First-principles data

Within HSE, a Si atom (bonded to 3 O at 1.59 to 1.84 Å and 1 N at 1.67 Å; 2.8 Å from the defect's centre; 2.2 Å into the amorphous Si4O5N2 from the interface) at an O vacancy (charge +1; spin moment 1 μB; 4.7 Å into the amorphous Si4O5N2 from the interface) in a stack of Si(001) with an overlayer of Si4O5N2 (remark: one small model of the interface; atoms move off their sites; a bond of the stack has broken) is found to have an intrinsic-atomic-orbital (IAO) charge of Si (ground state) of 1.71 e.

A Si atom (bonded to 4 N at 1.70 to 1.75 Å; 2.8 Å from the defect's centre; 6.2 Å into the amorphous Si3N4 from the other interface) at interstitial Si (charge +2; 6.8 Å into the amorphous Si3N4 from the interface) in a stack of SiO2/Si3N4 stack was studied in HSE (remark: one small model of the interface; includes a wider rearrangement of the stack; a bond of the stack has broken), where its intrinsic-atomic-orbital (IAO) charge of Si (ground state) equals 1.46 e.

A Si atom (bonded to 4 O at 1.59 to 1.80 Å; 2.7 Å from the defect's centre; 4.5 Å into the amorphous SiO2 from the interface) at an O vacancy (charge +2; 5.7 Å into the amorphous SiO2 from the interface) in a stack of o-Hf0.5Zr0.5O2(100) on a-SiO2 was studied in HSE (remark: one small model of the interface; the alloy is an ordered stand-in; includes a wider rearrangement of the stack), where its intrinsic-atomic-orbital (IAO) charge of Si (ground state) equals 1.85 e.

Within HSE, a Si atom (bonded to 1 O at 1.69 Å and 3 Si at 2.35 to 2.36 Å; 1.8 Å from the defect's centre; 0.7 Å into the Si from the interface) at a regular Si-Si bond with added H (charge -1; 0.3 Å into the amorphous SiO2 from the interface) in a stack of Si(001) with an overlayer of SiO2 (remark: one small model of the interface; the passivant doesn't stay bonded at the defect) is found to have an intrinsic-atomic-orbital (IAO) charge of Si (ground state) of 0.47 e.

A Si atom (bonded to 1 F at 1.63 Å, 1 O at 1.65 Å, 1 Si at 2.35 Å and 1 Ge at 2.43 Å; bonded to the added F; 0.3 Å into the Si0.75Ge0.25 from the Si0.75Ge0.25/SiO2 interface at the channel's upper face) at an O vacancy with added 2 F (charge 0; 0.2 Å into the Si0.75Ge0.25 from the Si0.75Ge0.25/SiO2 interface at the channel's upper face) in a stack of HfO2/SiO2 on Si0.75Ge0.25(001) pseudomorphically strained to Si was studied in HSE (remark: one small model of the interface; the alloy is an ordered stand-in), where its intrinsic-atomic-orbital (IAO) charge of Si (ground state) equals 1.13 e.

A Si atom (bonded to 3 O at 1.63 to 1.65 Å and 1 Si at 2.38 Å; 2.2 Å from the defect's centre; 0.1 Å into the amorphous SiO2 from the interface) at a Si vacancy (charge 0; 2.0 Å into the Si0.75Ge0.25 from the interface) in a stack of SiO2 on Si0.75Ge0.25(001) strained to Si was studied in HSE (remark: one small model of the interface; the alloy is an ordered stand-in; atoms move off their sites), where its intrinsic-atomic-orbital (IAO) charge of Si (ground state) equals 1.47 e.

Within HSE, a Si atom (bonded to 3 N at 1.74 to 1.82 Å and 1 Si at 2.44 Å; 1.8 Å from the defect's centre; 4.6 Å into the amorphous Si3N4 from the interface at the metal face (0001) of Al0.25Ga0.75N) at an N vacancy (charge +1; 5.3 Å into the amorphous Si3N4 from the interface at the N face (000-1) of Al0.25Ga0.75N) in a stack of Al0.25Ga0.75N/Si3N4 heterostructure formed on the polar surfaces of Al0.25Ga0.75N (remark: one small model of the interface; includes a wider rearrangement of the stack) is found to have an intrinsic-atomic-orbital (IAO) charge of Si (ground state) of 1.05 e.

Within HSE, a Si atom (bonded to 1 F at 1.60 Å and 3 C at 1.88 Å; bonded to the added F; 0.8 Å into the 4H-SiC from the interface at the Si face (0001) of 4H-SiC) at a Si dangling bond (backed by three C) with added F (charge 0; at the interface at the Si face (0001) of 4H-SiC) in a stack of nitrided SiO2 film on the polar 4H-SiC surfaces (remark: one small model of the interface) is found to have an intrinsic-atomic-orbital (IAO) charge of Si (ground state) of 1.35 e.